Relaxed structures from a DFT study of interstitial O near the interface of SiO2 on the polar faces of 4H-SiC

They can include metastable forms and reference structures, such as a clean host or a free molecule. Learned potentials proposed many of the starting structures, and made any amorphous part.

A periodic cell (C182H16O127Si240, charge -1, net moment 1 μB), relaxed in HSE06:
565
Lattice="10.6704 11.089 0 -11.524 11.089 0 -0.8096 0.6209 25.9901" pbc="T T T"
C 4.057 4.633 0.513
C 3.63 15.723 0.515
C 3.165 7.623 0.639
C 2.739 18.713 0.64
C 0.967 5.298 0.732
C -4.945 6.862 0.714
C 6.152 6.863 0.714
C -2.826 9.031 0.711
C 8.271 9.031 0.716
C -3.563 12.137 0.74
C 7.534 12.135 0.745
C -6.591 12.722 0.657
C 4.505 12.722 0.66
C 0.541 16.39 0.734
C 1.885 2.379 0.771
C -1.085 3.05 0.802
C -1.916 6.066 0.812
C 0.18 8.289 0.812
C -5.795 9.816 0.79
C 5.302 9.816 0.792
C -8.781 10.56 0.772
C 2.316 10.56 0.77
C -0.675 11.203 0.777
C 10.422 11.201 0.781
C 1.458 13.47 0.772
C -1.511 14.142 0.801
C -4.494 14.98 0.788
C 6.602 14.978 0.789
C -2.342 17.158 0.814
C -0.246 19.378 0.817
Si 2.749 5.85 1.182
Si -7.899 13.985 1.244
Si 3.198 13.986 1.247
Si 2.322 16.94 1.185
Si -6.224 8.086 1.344
Si 4.872 8.086 1.344
Si -4.066 10.327 1.28
Si 7.03 10.326 1.285
Si -5.791 16.218 1.305
Si 5.306 16.217 1.306
Si 0.606 3.577 1.397
Si -2.364 4.318 1.399
Si -0.229 6.583 1.444
Si -3.246 7.321 1.357
Si 1.892 8.818 1.355
Si -1.118 9.5 1.386
Si -7.065 11.043 1.373
Si 4.032 11.043 1.374
Si -10.067 11.75 1.394
Si 1.031 11.751 1.393
Si -4.93 13.265 1.361
Si 6.167 13.264 1.365
Si 0.179 14.669 1.398
Si -2.789 15.41 1.399
Si -0.656 17.673 1.448
Si -3.673 18.411 1.361
Si 1.466 19.907 1.357
Si -1.545 20.588 1.391
Si -1.893 12.455 1.508
Si 9.203 12.453 1.512
C 2.748 5.841 3.129
C 2.321 16.931 3.132
C -3.226 7.318 3.236
C -6.223 8.071 3.224
C 4.873 8.072 3.224
C 1.902 8.804 3.237
C -4.067 10.313 3.194
C 7.03 10.312 3.2
C -7.065 11.035 3.248
C 4.031 11.035 3.248
C -4.935 13.24 3.241
C 6.163 13.239 3.246
C -7.907 13.986 3.168
C 3.191 13.986 3.17
C -5.801 16.201 3.201
C 5.296 16.199 3.202
C -3.652 18.409 3.24
C 1.476 19.893 3.241
C 0.617 3.605 3.269
C -2.367 4.354 3.267
C -0.225 6.569 3.292
C -1.101 9.521 3.262
C -10.058 11.755 3.269
C 1.039 11.756 3.267
C -1.925 12.478 3.338
C 9.172 12.475 3.342
C 0.19 14.698 3.271
C -2.791 15.449 3.267
C -0.651 17.66 3.298
C -1.528 20.609 3.269
Si 2.338 4.125 3.828
Si 4.443 6.341 3.831
Si -4.508 8.572 3.839
Si 6.586 8.571 3.844
Si -6.219 14.477 3.848
Si 1.912 15.213 3.831
Si 4.018 17.429 3.831
Si 0.207 1.893 3.928
Si -0.657 4.839 3.892
Si -3.664 5.593 3.859
Si 1.494 7.071 3.855
Si -1.52 7.803 3.889
Si -7.493 9.307 3.872
Si 3.602 9.306 3.873
Si 0.615 10.025 3.886
Si 8.721 10.749 3.908
Si -2.375 10.75 3.901
Si -5.356 11.518 3.866
Si 5.739 11.516 3.87
Si -8.342 12.267 3.863
Si 2.755 12.267 3.865
Si -0.219 12.984 3.927
Si -3.231 13.725 3.89
Si 7.866 13.72 3.897
Si 4.878 14.475 3.852
Si -1.082 15.932 3.9
Si -4.091 16.684 3.86
Si 1.068 18.16 3.859
Si -1.947 18.892 3.896
Si 0.189 21.113 3.888
C 2.339 4.125 5.735
C -3.66 5.593 5.746
C 4.448 6.344 5.731
C 1.489 7.071 5.743
C -4.51 8.566 5.734
C 6.583 8.565 5.74
C -6.217 14.471 5.744
C 4.88 14.468 5.749
C 1.914 15.213 5.738
C -4.088 16.687 5.747
C 4.023 17.432 5.731
C 0.197 1.893 5.797
C -0.661 4.838 5.761
C -1.517 7.804 5.763
C -7.492 9.304 5.762
C 3.603 9.303 5.761
C 0.618 10.029 5.773
C -2.379 10.756 5.774
C 8.719 10.751 5.784
C -5.358 11.507 5.754
C 5.738 11.504 5.757
C -8.343 12.261 5.761
C 2.754 12.261 5.761
C -0.23 12.987 5.794
C -3.237 13.727 5.761
C 7.864 13.716 5.773
C -1.084 15.937 5.773
C 1.065 18.161 5.75
C -1.944 18.895 5.774
C 0.191 21.116 5.778
Si 0.636 3.625 6.38
Si -2.374 4.356 6.372
Si 2.757 5.845 6.388
Si -0.222 6.567 6.356
Si -3.235 7.326 6.362
Si -6.214 8.066 6.373
Si 4.877 8.067 6.381
Si 1.904 8.796 6.393
Si -1.091 9.53 6.397
Si -4.084 10.278 6.396
Si 7.008 10.276 6.403
Si -7.062 11.026 6.393
Si 4.032 11.024 6.397
Si -10.045 11.755 6.406
Si 1.052 11.756 6.409
Si -1.955 12.491 6.373
Si 9.147 12.481 6.389
Si -4.943 13.229 6.377
Si 6.152 13.223 6.384
Si -7.916 13.982 6.389
Si 3.181 13.978 6.398
Si 0.211 14.715 6.388
Si -2.802 15.452 6.373
Si -5.801 16.202 6.364
Si 5.299 16.198 6.365
Si 2.334 16.93 6.388
Si -0.645 17.666 6.375
Si -3.666 18.417 6.367
Si 1.479 19.885 6.392
Si -1.517 20.618 6.403
C -2.372 4.35 8.245
C -0.22 6.559 8.212
C -3.238 7.331 8.232
C -1.965 12.497 8.226
C -2.799 15.453 8.246
C -5.803 16.205 8.243
C 5.296 16.199 8.244
C -0.64 17.671 8.246
C -3.668 18.425 8.238
C 0.642 3.621 8.253
C 2.755 5.843 8.281
C -6.211 8.065 8.264
C 4.878 8.066 8.272
C -9.19 8.796 8.278
C 1.902 8.794 8.272
C -1.09 9.535 8.268
C -4.085 10.283 8.282
C 7.008 10.28 8.291
C -7.064 11.022 8.285
C 4.029 11.02 8.286
C -10.046 11.756 8.291
C 1.047 11.759 8.288
C 9.146 12.476 8.257
C -4.95 13.221 8.255
C 6.148 13.211 8.262
C -7.914 13.976 8.284
C 3.18 13.971 8.293
C 0.217 14.716 8.26
C 2.331 16.93 8.281
C -1.515 20.623 8.283
Si -1.059 3.102 8.847
Si -1.937 6.108 8.815
Si -1.489 14.2 8.845
Si 6.56 14.942 8.836
Si -4.537 14.952 8.834
Si -2.365 17.208 8.824
Si 1.049 5.341 8.906
Si -4.932 6.83 8.888
Si -7.907 7.564 8.916
Si 3.176 7.57 8.941
Si 0.192 8.272 8.871
Si -2.799 9.047 8.903
Si -5.786 9.786 8.921
Si 5.299 9.785 8.933
Si -8.765 10.522 8.915
Si 2.322 10.519 8.927
Si -11.763 11.265 8.908
Si -0.685 11.287 8.881
Si -3.653 12.014 8.909
Si 7.443 12.005 8.92
Si -6.644 12.744 8.938
Si -9.616 13.488 8.923
Si 1.476 13.481 8.95
Si -7.496 15.701 8.92
Si 3.604 15.692 8.923
Si 0.625 16.432 8.915
Si -5.367 17.925 8.894
Si -0.229 19.389 8.901
Si -3.232 20.137 8.906
Si 4.448 12.736 8.95
C -1.044 3.086 10.705
C -1.947 6.1 10.66
C 0.169 8.191 10.708
C -0.748 11.344 10.72
C -1.479 14.207 10.703
C -4.543 14.943 10.682
C 6.552 14.931 10.683
C -2.362 17.221 10.668
C 1.055 5.318 10.813
C -4.93 6.829 10.781
C -7.9 7.568 10.818
C 3.178 7.573 10.839
C -2.802 9.045 10.789
C -5.785 9.786 10.822
C 5.309 9.785 10.836
C -8.767 10.522 10.8
C 2.357 10.53 10.796
C -11.764 11.273 10.796
C -3.663 12.024 10.818
C 7.45 12.011 10.826
C -9.615 13.49 10.826
C 1.472 13.485 10.848
C -7.487 15.696 10.822
C 3.611 15.696 10.825
C 0.626 16.434 10.82
C -5.361 17.924 10.788
C -0.23 19.386 10.788
C -3.227 20.138 10.797
C -6.649 12.741 10.863
C 4.453 12.739 10.877
Si -2.371 4.345 11.085
Si -2.794 15.457 11.088
Si -5.325 5.093 11.384
Si -0.263 6.532 11.371
Si -3.207 7.302 11.375
Si -9.196 8.799 11.414
Si -1.034 9.555 11.352
Si -4.066 10.283 11.43
Si 7.018 10.279 11.443
Si -10.05 11.761 11.404
Si -1.954 12.538 11.432
Si -4.925 13.259 11.444
Si -5.755 16.186 11.385
Si -0.682 17.652 11.392
Si -3.644 18.393 11.386
Si -1.509 20.632 11.392
Si -1.511 1.423 11.451
Si 0.607 3.611 11.453
Si 2.762 5.849 11.455
Si -6.19 8.062 11.457
Si 4.883 8.062 11.473
Si 1.82 8.815 11.495
Si -7.072 10.999 11.474
Si 4.017 10.998 11.501
Si 0.992 11.709 11.476
Si 6.174 13.252 11.453
Si -7.924 13.99 11.495
Si 3.162 13.983 11.508
Si 0.18 14.705 11.461
Si 2.34 16.932 11.451
O 0.484 9.985 12.155
C -2.35 4.332 12.808
C -2.782 15.44 12.81
C -5.266 5.09 13.263
C -0.266 6.519 13.283
C -3.188 7.264 13.273
C -9.212 8.799 13.288
C -1.165 9.539 13.346
C -4.076 10.292 13.323
C 7.028 10.282 13.331
C -10.044 11.764 13.261
C -5.7 16.169 13.264
C -0.706 17.632 13.29
C -3.611 18.361 13.279
C -1.502 20.65 13.26
C -1.51 1.451 13.426
C 0.573 3.618 13.408
C 2.798 5.831 13.361
C 4.947 8.049 13.418
C -6.167 8.06 13.398
C 1.97 8.718 13.418
C -7.074 10.979 13.397
C 4.025 10.987 13.432
C 1.093 11.883 13.363
C -1.928 12.567 13.434
C -4.898 13.272 13.374
C 6.202 13.271 13.383
C 0.136 14.745 13.421
C 2.367 16.959 13.354
C -7.934 14 13.456
C 3.181 14.039 13.474
Si -0.893 4.787 13.833
Si -3.449 5.435 13.78
Si -1.488 7.774 13.85
Si -1.328 15.898 13.838
Si -3.883 16.532 13.786
Si -1.92 18.907 13.838
Si -2.736 2.88 13.869
Si -6.531 6.304 13.913
Si 4.563 6.293 13.92
Si 1.446 7.034 13.936
Si -4.418 8.532 13.948
Si -10.474 10.045 13.877
Si 0.691 10.07 13.893
Si -2.383 10.822 13.944
Si 8.734 10.776 13.926
Si -3.162 13.983 13.866
Si 1.001 18.165 13.887
Si 0.228 1.87 13.987
Si 2.26 4.181 14.04
Si 6.679 8.524 13.958
Si -7.533 9.216 14.025
Si -5.354 11.526 13.957
Si 5.747 11.522 13.969
Si -8.358 12.232 13.954
Si 2.758 12.281 14.013
Si -0.184 13.001 14.041
Si -6.17 14.503 13.953
Si 4.938 14.518 13.958
Si 1.829 15.299 14.04
Si 3.6 9.198 14.09
C -2.368 4.407 15.123
C -2.804 15.51 15.126
H 0.841 18.237 15.335
H 1.223 7.01 15.378
O -6.297 6.17 15.544
O -1.555 7.925 15.48
O -10.42 10.211 15.523
O -1.969 19.035 15.47
O 0.429 1.651 15.649
O 4.806 6.155 15.551
O -4.093 8.566 15.579
O 7.01 8.559 15.591
O -7.763 8.944 15.645
O 0.705 10.235 15.563
O -2.369 10.529 15.571
O 8.749 10.513 15.557
O -5.458 11.543 15.576
O 5.662 11.542 15.589
O -8.567 12.114 15.585
O 2.555 12.166 15.649
O -6.008 14.711 15.586
O 5.11 14.732 15.591
O 2.022 4.462 15.664
O 3.42 8.972 15.726
O -0.004 12.775 15.711
O 1.576 15.589 15.658
Si -2.597 9.006 16.112
Si -3.021 20.091 16.12
H -2.384 4.45 16.208
Si -9.99 11.631 16.209
Si 1.121 11.656 16.24
H -2.822 15.549 16.211
Si -6.326 15.997 16.513
Si 4.769 16.015 16.512
H -0.692 1.762 17.092
Si 2.421 5.134 17.09
O 2.472 6.749 17.098
Si 3.104 8.247 17.149
Si -8.015 8.253 17.104
Si -5.301 11.847 17.138
H -1.106 12.826 17.111
Si 1.984 16.233 17.09
O 2.023 17.848 17.09
Si 5.806 11.833 17.151
O -4.071 12.87 17.327
O 7.037 12.857 17.336
O -7.625 15.657 17.412
O 3.465 15.672 17.402
O -5.237 16.358 17.647
O -4.821 5.294 17.651
O -2.337 8.948 17.682
O -6.633 12.558 17.742
O -2.755 20.033 17.688
O -6.561 8.198 17.794
O -9.868 11.497 17.812
O 1.244 11.504 17.847
O 4.481 12.546 17.765
O 4.54 8.162 17.877
O -5.03 10.416 17.859
O 6.073 10.396 17.863
O -1.065 1.561 17.959
O -1.507 12.619 17.967
O -9.012 9.103 18.058
O 2.09 9.088 18.093
O 1.524 4.594 18.325
O 1.094 15.691 18.329
Si -2.912 13.243 18.387
Si 8.19 13.25 18.392
O -2.383 3.783 18.516
O -2.795 14.865 18.51
Si -5.514 9.077 18.633
O -2.141 6.484 18.709
Si 5.595 9.072 18.668
O -2.561 17.567 18.705
Si -2.7 7.993 18.924
Si -9.608 10.328 18.93
Si 1.494 10.324 18.949
Si -3.113 19.076 18.933
O -4.31 8.079 19.034
Si -6.963 13.312 19.14
Si 4.138 13.315 19.15
O -4.719 19.169 19.065
Si -5.216 5.05 19.242
Si -5.636 16.127 19.239
O -8.522 13.7 19.286
O 2.579 13.71 19.279
O -6.031 14.576 19.418
O 5.066 14.586 19.413
Si -2.401 5.08 19.486
Si -2.819 16.161 19.48
Si 1.897 3.72 19.649
Si 1.471 14.811 19.648
H -6.266 5.945 19.719
O 0.087 10.026 19.678
H -6.682 17.027 19.714
O -0.341 21.124 19.664
O -3.357 12.557 19.786
O 7.758 12.555 19.789
O -6.219 9.561 19.99
O 4.909 9.588 20.022
O -3.875 5.244 20.131
O -8.57 10.665 20.148
O -4.294 16.319 20.125
O 0.54 3.019 20.186
O 2.532 10.659 20.172
O 0.117 14.105 20.186
O -2.041 8.6 20.254
O -6.55 12.257 20.282
O 4.536 12.276 20.311
O -2.442 19.676 20.259
O -1.731 15.942 20.646
O -1.312 4.853 20.65
Si -7.025 10.771 20.664
Si 4.074 10.783 20.686
Si -1.001 9.692 20.818
Si -1.416 20.782 20.818
O 2.444 4.667 20.876
O 2.017 15.756 20.878
Si -0.504 3.602 21.29
O -1.851 10.977 21.312
O 9.251 10.972 21.314
Si -2.846 12.257 21.28
Si 8.259 12.255 21.287
Si -0.929 14.689 21.287
O -1.535 2.457 21.738
O -1.967 13.548 21.731
O 1.058 6.701 21.766
O 0.631 17.789 21.767
O -0.249 9.011 22.082
O -0.653 20.108 22.079
Si 1.663 5.251 22.175
O -6.57 10.688 22.218
O 4.524 10.699 22.241
O -4.167 12.035 22.214
O 6.937 12.033 22.218
Si 1.235 16.339 22.177
O 0.423 4.221 22.486
O -0.004 15.307 22.486
Si 0.194 7.632 22.769
Si -0.227 18.725 22.769
Si -5.468 11.535 23.066
Si 5.636 11.543 23.078
O -1.123 6.783 23.222
O -1.548 17.883 23.224
O 2.54 5.502 23.512
O 2.109 16.593 23.514
O -6.299 12.662 23.841
O 4.812 12.676 23.853
O -2.265 4.457 24.127
O 1.143 7.915 24.055
O -2.691 15.554 24.127
O 0.721 19.007 24.056
O -7.409 14.79 24.241
O 3.681 14.791 24.243
O -1.341 2.029 24.341
O -6.024 5.996 24.328
O -7.165 8.186 24.288
O 3.93 8.183 24.288
O -4.426 8.251 24.304
O -4.93 10.657 24.298
O 6.173 10.663 24.309
O -1.769 13.124 24.337
O -6.448 17.085 24.328
O -4.855 19.343 24.305
O -8.72 10.116 24.352
O 2.373 10.113 24.35
O -2.387 10.381 24.358
O -11.098 11.252 24.355
O -0.001 11.258 24.351
O -8.895 12.669 24.382
O 2.21 12.665 24.381
O -2.811 21.464 24.362
Si -1.506 5.872 24.492
Si -1.932 16.97 24.493
Si -7.844 16.265 24.619
Si 3.249 16.266 24.621
Si -5.783 7.517 24.839
Si 5.313 7.518 24.84
Si -8.659 8.563 24.784
Si 2.435 8.56 24.782
Si -3.785 9.678 24.849
Si -7.444 13.293 24.763
Si 3.656 13.295 24.767
Si 7.314 9.677 24.855
Si -9.599 11.323 24.923
Si 1.499 11.323 24.921
Si -1.466 11.633 24.907
Si 9.632 11.628 24.912
Si -2.3 3.12 25.072
Si -2.727 14.214 25.07
O -0.099 5.662 25.311
O -0.526 16.759 25.313
O -2.545 6.76 25.37
O -4.078 13.237 25.356
O 7.022 13.231 25.361
O -2.969 17.858 25.372
H 0.994 3.007 25.667
H -0.648 8.865 25.708
H -6.636 10.447 25.688
H 4.463 10.448 25.69
H 0.567 14.1 25.668
H -5.274 15.589 25.685
H 5.82 15.584 25.685
H -1.076 19.955 25.714
